- MgAl$_{2}$Te$_{4}$ (Pc): r2SCAN+rVV10 volume per atom 32 Å³/atom